Calculated properties

When a Pt atom (bonded to 1 O at 2.00 Å and 9 Pt at 2.61 to 2.99 Å; bonded to the added O; 2.3 Å into the electrode from the electrode's outer plane) at interstitial O (2.9 Å into the electrode from the electrode's outer plane) in a stack of amorphous HfO2 layer contacted on both sides by Pt(111) is calculated with PBEsol ΔSCF on r2SCAN geometries (remark: atoms' shifts narrowly missed their lab check; one small model of the interface; the stack has a lower, rebuilt form; includes a wider rearrangement of the stack), the XPS binding-energy shift of Pt 4f from the same atom's defect-free value is 0.50 eV, the Pt 4f chemical shift due to initial-state effects, relative to the same atom in the defect-free system is 0.43 eV and the ΔEB^final(Pt 4f), screening term only, vs. the same atom without the defect is 0.07 eV.